{"compound": "LaTi2Al20", "space_group": "Fd-3m", "method": "DFT-r2SCAN", "unscreened Drude plasma energy [eV]": 3.01, "lowest plasmon energy ħω_pl [eV]": 15.65, "Q_LSP (−ε′/ε″) at 633 nm": 0.69, "solar absorptance α_s (opaque) [%]": 26, "fraction of daylight transmitted by a 10-nm-thick film [%]": 15, "mean imaginary dielectric constant ε₂ due to interband transitions at wavelengths of 800 to 2500 nm": 99}